Calculated properties

With ωB97M-V/SMD//B3LYP-D4, we obtain for the cleavage of the Ge–H bond in the germanium cluster model GeH(GeH3)2–H by HCl in aqueous solution (3 additional explicit water molecules, 1 M preassociated etchant, direct pathway without adduct formation) (remark: this method missed its lab check) a reactant complex (RC) electronic energy relative to infinitely separated reactants of -25.5 kJ/mol, an electronic energy of the transition state relative to the separated reactants (Ge-Cl forms, Ge-H breaks and 2 H transfers) of 72.4 kJ/mol and a product complex (PC) electronic energy relative to infinitely separated reactants of -28.7 kJ/mol. With ωB97M-V/SMD//B3LYP-D4, we obtain for the solution-phase oxidation by HO2⁻ of the Ge–Si linkage in GeH(SiH3)2–SiH3 (a cluster mimicking SiGe, with water as solvent) (microsolvated by 3 additional H2O, c(etchant) = 1 mol/L, oxidation in multiple steps) (remark: this method missed its lab check) a reactant complex (RC) electronic energy relative to infinitely separated reactants of -32.6 kJ/mol, an electronic energy of TS1 (Si–O bond formation) relative to the isolated reactants of -27.4 kJ/mol, an electronic energy of the first intermediate relative to the separated reactants (with the bond whole) of -51.2 kJ/mol, an electronic energy of the second intermediate relative to the separated reactants (with the bond broken and nothing in its place) of -54.1 kJ/mol, an electronic energy of the third transition state relative to the separated reactants (Ge-O forms and O-O breaks) of -3.4 kJ/mol and a product complex (PC) electronic energy relative to infinitely separated reactants of -468.6 kJ/mol. With ωB97M-V/SMD//B3LYP-D4, we obtain for the aqueous cleavage of the Si-O bond of SiF3-OB(OH)3⁻ (a cluster model of borosilicate glass) by HF2⁻ (3 further explicit waters, etchant at 1 mol/L, associative path) (remark: this method missed its lab check; continuum solvation is poor at so high a charge) a reactant complex (RC) electronic energy relative to infinitely separated reactants of -43.6 kJ/mol, an electronic energy of TS1 (Si–F bond formation) relative to the isolated reactants of -40.4 kJ/mol, an electronic energy of formation of the first intermediate (adduct) from the isolated reactants of -91.8 kJ/mol, an electronic energy of the second transition state relative to the separated reactants (Si-O forms and H transfer) of -51.1 kJ/mol, a ΔE_elec of INT2 (adduct) vs. separated reactants of -89.8 kJ/mol and a third-step (H transfer) transition-state electronic energy relative to the reactants at infinite separation of -86.0 kJ/mol. Calculations on hydrolytic Si–N scission by liquid H2O in a Si(NHSiH3)2(OH)-NHSiH3 cluster representing silicon nitride (microsolvated by 3 additional waters, in pure water, direct adduct-free channel) with ωB97M-V/SMD//B3LYP-D4 (remark: this method missed its lab check) yield a reactant complex (RC) electronic energy relative to infinitely separated reactants of -36.9 kJ/mol, an electronic energy of the transition state relative to the separated reactants (Si-O forms, Si-N breaks and 3 H transfers) of 45.7 kJ/mol and a product complex (PC) electronic energy relative to infinitely separated reactants of -67.1 kJ/mol. With ωB97M-V/SMD//B3LYP-D4, we obtain for the aqueous cleavage of the Si-Si bond of SiH2(OH)-SiH2BH3⁻ (a cluster model of boron-doped silicon) by HF2⁻ (3 further explicit waters, etchant at 1 mol/L, associative path) (remark: this method missed its lab check; continuum solvation is poor at so high a charge) a reactant complex (RC) electronic energy relative to infinitely separated reactants of -38.0 kJ/mol, a relative electronic energy of the adduct intermediate (separated reactants set to zero) of -9.0 kJ/mol, an electronic energy of the second transition state relative to the separated reactants (Si-Si breaks and 2 H transfers) of 72.1 kJ/mol and a product complex (PC) electronic energy relative to infinitely separated reactants of -170.2 kJ/mol. With ωB97M-V/SMD//B3LYP-D4, we obtain for the aqueous cleavage of the Si-Si bond of SiF-Si under the dimer of a nine-atom cage cut from Si(100) and capped with H (a cluster model of silicon) by water (microsolvated by 3 additional waters, in pure water, direct adduct-free channel) (remark: this method missed its lab check) a reactant complex (RC) electronic energy relative to infinitely separated reactants of -23.0 kJ/mol, an E_el(INT, bond broken, new group on the center) − E_el(separated reactants) of 31.5 kJ/mol, a ΔE(TS2, 2 H transfers) relative to separated reactants of 43.2 kJ/mol and a product complex (PC) electronic energy relative to infinitely separated reactants of -115.5 kJ/mol. Calculations on the SiH(GeH3)(SiH3)-GeH3 + H2O2 reaction in water (Si–Ge bond oxidation, cluster model of SiGe) (microsolvated by 3 additional H2O, c(etchant) = 1 mol/L, oxidation in multiple steps) with ωB97M-V/SMD//B3LYP-D4 (remark: this method missed its lab check) yield a reactant complex (RC) electronic energy relative to infinitely separated reactants of -23.5 kJ/mol, an E_el(TS1) − E_el(separated reactants) for Si–O bond formation with 2 H transfers of 57.6 kJ/mol, a relative electronic energy of the adduct intermediate (separated reactants set to zero) of 54.8 kJ/mol, an electronic energy of the second transition state relative to the separated reactants (Ge-O forms, Si-Ge breaks, O-O breaks and 2 H transfers) of 84.7 kJ/mol and a product complex (PC) electronic energy relative to infinitely separated reactants of -442.2 kJ/mol. With ωB97M-V/SMD//B3LYP-D4, we obtain for F⁻-assisted hydrolysis of the Si–O bond in Si(OSiH3)2F-OSiH3 (SiO2 cluster model) in aqueous solution (3 added explicit waters, c(etchant) = 1 mol/L, along the associative path) (remark: this method missed its lab check) a reactant complex (RC) electronic energy relative to infinitely separated reactants of -51.9 kJ/mol, an electronic energy of TS1 (Si–O bond formation) relative to the isolated reactants of -28.5 kJ/mol, an electronic energy of formation of the first intermediate (adduct) from the isolated reactants of -42.8 kJ/mol, a ΔE(TS2, 2 H transfers) relative to separated reactants of -22.7 kJ/mol, a ΔE_elec of INT2 (adduct) vs. separated reactants of -47.3 kJ/mol and a ΔE‡_elec (separated reactants → TS3, Si–O bond rupture with H transfer) of -25.7 kJ/mol. Calculations on the aqueous Si(CH2SiH3)F2-CH2SiH3 + H3O⁺ acid hydrolysis reaction (Si–C cleavage, cluster model of SiC or SiCO) (3 extra explicit H2O, [etchant] = 1 M, direct route, no adduct) with ωB97M-V/SMD//B3LYP-D4 (remark: this method missed its lab check; probably too high, as the hydronium must stay beside the bond) yield a reactant complex (RC) electronic energy relative to infinitely separated reactants of -23.4 kJ/mol, an electronic energy of the first transition state relative to the separated reactants (H transfer) of 130.6 kJ/mol, an electronic energy of the intermediate relative to the separated reactants (with the bond whole) of 126.3 kJ/mol, an electronic energy of the second transition state relative to the separated reactants (Si-O forms, Si-C breaks and H transfer) of 134.3 kJ/mol and a product complex (PC) electronic energy relative to infinitely separated reactants of -101.1 kJ/mol. Calculations on the aqueous oxidation of the Si-Si bond of SiH(OH)-SiH2 in the ring SiH(OH)(SiH2)4 (a cluster model of amorphous silicon) by HO2⁻ (microsolvated by 3 additional H2O, c(etchant) = 1 mol/L, oxidation in multiple steps) with ωB97M-V/SMD//B3LYP-D4 (remark: this method missed its lab check) yield a reactant complex (RC) electronic energy relative to infinitely separated reactants of -74.2 kJ/mol, an electronic energy of TS1 (Si–O bond formation) relative to the isolated reactants of -56.9 kJ/mol, a relative electronic energy of the adduct intermediate (separated reactants set to zero) of -74.6 kJ/mol, an electronic energy of the second transition state relative to the separated reactants (Si-O forms, Si-Si breaks, O-O breaks and H transfer) of -59.7 kJ/mol and a product complex (PC) electronic energy relative to infinitely separated reactants of -603.8 kJ/mol. Calculations on the aqueous cleavage of the Si-O bond of Si(OH)F2-OSiH3 (a cluster model of SiO2) by water (helped by F⁻) (3 further explicit waters, etchant at 1 mol/L, associative path) with ωB97M-V/SMD//B3LYP-D4 (remark: this method missed its lab check) yield a reactant complex (RC) electronic energy relative to infinitely separated reactants of -53.4 kJ/mol, a ΔE_elec of TS1 (Si–O formation, H transfer) vs. separated reactants of -28.1 kJ/mol, a relative electronic energy of the adduct intermediate (separated reactants set to zero) of -65.9 kJ/mol, a ΔE(TS2, Si–O cleavage + H transfer) vs. separated reactants of -37.7 kJ/mol and a product complex (PC) electronic energy relative to infinitely separated reactants of -57.8 kJ/mol. Calculations on the aqueous cleavage of the Si-C bond of Si(CH3)2(OH)-CH3 (a cluster model of a low-k organosilicate) by HF (3 further explicit waters, etchant at 1 mol/L, dissociative path) with ωB97M-V/SMD//B3LYP-D4 (remark: this method missed its lab check) yield a reactant complex (RC) electronic energy relative to infinitely separated reactants of -27.8 kJ/mol, an electronic energy of the first transition state relative to the separated reactants (Si-C breaks and H transfer) of 121.2 kJ/mol, an electronic energy of the intermediate relative to the separated reactants (with the bond broken and nothing in its place) of 83.3 kJ/mol, a relative electronic energy of TS2 (Si–F bond forming, separated reactants = 0) of 104.7 kJ/mol and a product complex (PC) electronic energy relative to infinitely separated reactants of -146.8 kJ/mol. With ωB97M-V/SMD//B3LYP-D4, we obtain for the aqueous reaction of water with the SiGe model cluster Si(GeH3)F2-GeH3 that breaks the Si–Ge bond (3 additional explicit water molecules, pure water, associative mechanism) (remark: this method missed its lab check) a reactant complex (RC) electronic energy relative to infinitely separated reactants of -28.1 kJ/mol, an E_el(TS1) − E_el(separated reactants) for Si–O bond formation with 2 H transfers of 3.6 kJ/mol, an electronic energy of formation of the first intermediate (adduct) from the isolated reactants of -23.4 kJ/mol, an E_el(TS2, Si–Ge cleavage) − E_el(separated reactants) of 17.0 kJ/mol, an E_el(INT2, bond cleaved, new group on the center) − E_el(separated reactants) of 11.1 kJ/mol and an electronic energy of TS3 (2 H transfers) relative to the separated reactants of 16.5 kJ/mol. Calculations on Ge-Ge bond oxidation by HO2⁻ in water (Ge cluster model GeH2(OH)-GeH3) (3 additional explicit water molecules, 1 M etchant, single-step oxidation) with ωB97M-V/SMD//B3LYP-D4 (remark: this method missed its lab check) yield a reactant complex (RC) electronic energy relative to infinitely separated reactants of -40.4 kJ/mol, an electronic energy of the transition state relative to the separated reactants (2 Ge-O bonds form, Ge-Ge breaks, O-O breaks and H transfer) of 32.5 kJ/mol and a product complex (PC) electronic energy relative to infinitely separated reactants of -409.4 kJ/mol. Calculations on the aqueous cleavage of the Si-C bond of Si(OH)3-CH2NH2 (a cluster model of a low-k film, as made or after a plasma) by water (3 additional explicit water molecules, pure water, associative mechanism) with ωB97M-V/SMD//B3LYP-D4 (remark: this method missed its lab check) yield a reactant complex (RC) electronic energy relative to infinitely separated reactants of -60.2 kJ/mol, an electronic energy of TS1 (Si–O bond formation) relative to the isolated reactants of -5.6 kJ/mol, a relative electronic energy of the adduct intermediate (separated reactants set to zero) of -47.6 kJ/mol, a ΔE(TS2, Si–C cleavage + H transfer) vs. separated reactants of 42.5 kJ/mol and a product complex (PC) electronic energy relative to infinitely separated reactants of -165.8 kJ/mol. With ωB97M-V/SMD//B3LYP-D4, we obtain for the aqueous cleavage of the Si-O bond of Si(OH)2-O in the ring Si(OH)2O(Si(OH)2O)2 (a cluster model of strained SiO2) by HF with H3O⁺ (associative route in 1 M pre-associated etchant with 3 extra explicit solvent waters) (remark: this method missed its lab check) a reactant complex (RC) electronic energy relative to infinitely separated reactants of -64.6 kJ/mol, a ΔE_elec of TS1 (Si–F formation, H transfer) vs. separated reactants of -32.2 kJ/mol, an electronic energy of formation of the first intermediate (adduct) from the isolated reactants of -56.5 kJ/mol, a ΔE(TS2, H transfer) relative to separated reactants of -45.1 kJ/mol, a ΔE_elec of INT2 (adduct) vs. separated reactants of -53.3 kJ/mol and an E_elec(TS3, Si–O cleavage) − ΣE_elec(isolated reactants) of -44.2 kJ/mol. Calculations on Si–C bond cleavage by aqueous NH2O⁻ in the low-k organosilicate cluster model SiF3-CH3 (3 added explicit waters, c(etchant) = 1 mol/L, along the associative path) with ωB97M-V/SMD//B3LYP-D4 (remark: this method missed its lab check) yield a reactant complex (RC) electronic energy relative to infinitely separated reactants of -18.5 kJ/mol, a ΔE_elec of TS1 (Si–O formation, H transfer) vs. separated reactants of -16.6 kJ/mol, an electronic energy of formation of the first intermediate (adduct) from the isolated reactants of -121.6 kJ/mol, an electronic energy of the second transition state relative to the separated reactants (Si-O forms and H transfer) of -0.4 kJ/mol, a ΔE_elec of INT2 (adduct) vs. separated reactants of -97.4 kJ/mol and a ΔE‡_elec (separated reactants → TS3, Si–C bond rupture with H transfer) of -11.8 kJ/mol. With ωB97M-V/SMD//B3LYP-D4, we obtain for the aqueous oxidation of the Si-Si bond of SiF-Si under the dimer of a nine-atom cage cut from Si(100) and capped with H (a cluster model of silicon) by peracetic acid (microsolvated by 3 additional H2O, c(etchant) = 1 mol/L, oxidation in multiple steps) (remark: this method missed its lab check) a reactant complex (RC) electronic energy relative to infinitely separated reactants of -31.8 kJ/mol, a ΔE_elec of TS1 (Si–O formation, H transfer) vs. separated reactants of 5.4 kJ/mol, a relative electronic energy of the adduct intermediate (separated reactants set to zero) of 1.2 kJ/mol, an electronic energy of the second transition state relative to the separated reactants (Si-O forms, Si-Si breaks, O-O breaks and H transfer) of 18.9 kJ/mol and a product complex (PC) electronic energy relative to infinitely separated reactants of -554.9 kJ/mol. With ωB97M-V/SMD//B3LYP-D4, we obtain for the aqueous etch step in which water breaks the Si-H bond of SiGe (modeled as the cluster SiH2(GeH3)-H) (microsolvated by 3 additional waters, in pure water, direct adduct-free channel) (remark: this method missed its lab check) a reactant complex (RC) electronic energy relative to infinitely separated reactants of -17.1 kJ/mol, an electronic energy of the transition state relative to the separated reactants (Si-O forms, Si-H breaks and 4 H transfers) of 90.6 kJ/mol and a product complex (PC) electronic energy relative to infinitely separated reactants of -54.7 kJ/mol. Calculations on the Si-H cleavage reaction between F⁻(aq) and the SiH(GeH3)2-H cluster model of SiGe (3 added explicit waters, c(etchant) = 1 mol/L, along the associative path) with ωB97M-V/SMD//B3LYP-D4 (remark: this method missed its lab check) yield a reactant complex (RC) electronic energy relative to infinitely separated reactants of -21.9 kJ/mol, an electronic energy of TS1 (Si–F bond formation) relative to the isolated reactants of -9.2 kJ/mol, a relative electronic energy of the adduct intermediate (separated reactants set to zero) of -15.7 kJ/mol, a ΔE_el(TS2, Si–H cleavage + H transfer) vs. separated reactants of 67.5 kJ/mol and a product complex (PC) electronic energy relative to infinitely separated reactants of -58.9 kJ/mol. With ωB97M-V/SMD//B3LYP-D4, we obtain for the aqueous cleavage of the Hf-O bond of Hf(OH)3-OTi(OH)3 (a cluster model of doped or mixed HfO2) by OH⁻ (3 further explicit waters, etchant at 1 mol/L, hydrolysis) (remark: this method missed its lab check; includes the metal's uptake of water; the metal may hold too few waters; forms with a further bridge, which can be much lower, were left out) a reactant complex (RC) electronic energy relative to infinitely separated reactants of -180.4 kJ/mol, a classical barrier height for Hf–O bond rupture relative to separated reactants of -123.9 kJ/mol and a product complex (PC) electronic energy relative to infinitely separated reactants of -155.3 kJ/mol. Calculations on OH⁻-induced splitting of Si(OSiH3)3-OSiH3 (SiO2 model cluster) at its Si–O bond under aqueous conditions (3 added explicit waters, c(etchant) = 1 mol/L, along the associative path) with ωB97M-V/SMD//B3LYP-D4 (remark: this method missed its lab check) yield a reactant complex (RC) electronic energy relative to infinitely separated reactants of -31.6 kJ/mol, an electronic energy of TS1 (Si–O bond formation) relative to the isolated reactants of -30.0 kJ/mol, a relative electronic energy of the adduct intermediate (separated reactants set to zero) of -96.7 kJ/mol, an E_el(TS2, Si–O cleavage) − E_el(separated reactants) of -58.8 kJ/mol and a product complex (PC) electronic energy relative to infinitely separated reactants of -85.9 kJ/mol. With ωB97M-V/SMD//B3LYP-D4, we obtain for the aqueous cleavage of the Si-O bond of Si(OH)3-OSO2OH (a cluster model of SiO2 in sulfuric acid) by acid hydrolysis with H3O⁺ (3 added explicit waters, c(etchant) = 1 mol/L, along the associative path) (remark: this method missed its lab check; probably too high, as the hydronium must stay beside the bond) a reactant complex (RC) electronic energy relative to infinitely separated reactants of -73.2 kJ/mol, an electronic energy of TS1 (Si–O bond formation) relative to the isolated reactants of -41.0 kJ/mol, a relative electronic energy of the adduct intermediate (separated reactants set to zero) of -46.3 kJ/mol, a ΔE(TS2, Si–O cleavage + H transfer) vs. separated reactants of -35.2 kJ/mol and a product complex (PC) electronic energy relative to infinitely separated reactants of -75.8 kJ/mol. With ωB97M-V/SMD//B3LYP-D4, we obtain for the aqueous cleavage of the Si-O bond of Si(C3H7)(OH)2-OSiH3 (a cluster model of a low-k film or a silane's monolayer) by OH⁻ (3 further explicit waters, etchant at 1 mol/L, associative path) (remark: this method missed its lab check) a reactant complex (RC) electronic energy relative to infinitely separated reactants of -81.3 kJ/mol, an electronic energy of TS1 (Si–O bond formation) relative to the isolated reactants of -29.1 kJ/mol, a relative electronic energy of the adduct intermediate (separated reactants set to zero) of -57.2 kJ/mol, an E_el(TS2, Si–O cleavage) − E_el(separated reactants) of -46.7 kJ/mol and a product complex (PC) electronic energy relative to infinitely separated reactants of -86.1 kJ/mol.